DFT results

* cerium-doped β-Ga2O3 (C2/m) at a doping level of 6.3×10²⁰ cm⁻³ (1.67% of the gallium sites), charge-neutral periodic doping, site bonded to 6 oxygen atoms, cell fixed to the undoped r2SCAN lattice, no spin-orbit interaction: LAK on r2SCAN geometries (remark: not checked against measurements; dopant states pin the Fermi level, so the carrier count is an estimate) root-mean-square matrix element for electron scattering by dopants, multiplied by the cell volume, at wavevector transfer 0.56 Å⁻¹ and 0.92 eV from the band edge 28 eV Å³
* InP (F-43m) with As on 3.12% of the P sites (6.1×10²⁰ cm⁻³), periodic array of neutral dopants, at the undoped r2SCAN+rVV10 lattice, no spin-orbit coupling: DFT (r2SCAN) (remark: not checked against measurements) root-mean-square matrix element for electron scattering by dopants, multiplied by the cell volume, at wavevector transfer 0.93 Å⁻¹ and 0.90 eV from the band edge 14 eV Å³
* boron-doped R3m InGaZnO4 with a dopant concentration of 1.4×10²¹ cm⁻³ (11.1% of the zinc sites), crystalline, Ga and Zn in distinct layers, ordered neutral dopants, lattice constants fixed at pristine r2SCAN values, dopant site symmetry m, SOC neglected: TASK on r2SCAN geometries (remark: not checked against measurements; another form is close in energy, and other methods may prefer it) root-mean-square matrix element for electron scattering by dopants, multiplied by the cell volume, at wavevector transfer 0.73 Å⁻¹ and 1.51 eV from the band edge 14 eV Å³
* 2H-MoSe2 (space group P63/mmc) with Te replacing 1% of the Se atoms (3.2×10²⁰ cm⁻³), bulk layered compound, periodic impurities in the neutral charge state, lattice vectors from r2SCAN+rVV10 before doping, SOC off: LAK on r2SCAN+rVV10 geometries (remark: not checked against measurements) root-mean-square matrix element for electron scattering by dopants, multiplied by the cell volume, at wavevector transfer 0.76 Å⁻¹ and 0.00 eV from the band edge 7 eV Å³